Computed values

formula  space group  functional  remark  result
ZnInGaSe2S2  C2  r2SCAN shifted to the HSE06 gap  -  theoretical onset above band gap 0.11 eV; onset of direct absorption at 10 per μm 3.53 eV; direct absorption at 589 nm 0.00 per μm; efficiency of an ideal solar cell 0.5 μm thick by direct absorption 10.3 %
Sr2MnPt3Si4  P-4m2  r2SCAN  -  volume 18 Å³/atom
Mg2MnMoO6  P1  r2SCAN+U  -  electron density of states mass 2.4 m_e; effective density of conduction states at 300 K 9.4e+19 per cm³; distance to the next conduction band of its spin 0.68 eV; distance to the conduction bottom of the other spin 1.20 eV; hole mass 1.6 m_e; hole density of states mass 1.6 m_e
Co2Rh4Pt3  C2/m  r2SCAN  -  nearest neighbours (Co–Pt) 2.59 Å; nearest neighbours (Co–Rh) 2.61 Å; nearest neighbours (Rh–Pt) 2.66 Å
Nb3IrN  Cmcm  r2SCAN  elastically unstable  elastic constant (C11) 336 GPa; elastic constant (C12) 217 GPa; elastic constant (C13) 210 GPa; elastic constant (C22) 355 GPa; elastic constant (C23) 193 GPa; elastic constant (C33) 408 GPa
Bi3OSe3  P63/m  r2SCAN+rVV10  -  energy of formation -0.5 eV/atom
C30H24N4  P-1  r2SCAN+rVV10 shifted to the HSE06 gap  -  refractive index at long wavelengths 1.94; electronic permittivity 3.78; refractive index at 589 nm 2.04; birefringence at long wavelengths 0.226; birefringence at 589 nm 0.262; onset of direct absorption at 1 per μm 1.11 eV
Eu2ClF3  P-4m2  r2SCAN  -  electron mass (in the ab plane) 0.49 m_e; electron mass (along c) 0.53 m_e